Simulation summary

Cd4Zn2SSe5 (space group P3m1); r2SCAN; CBM effective mass: 0.12 m0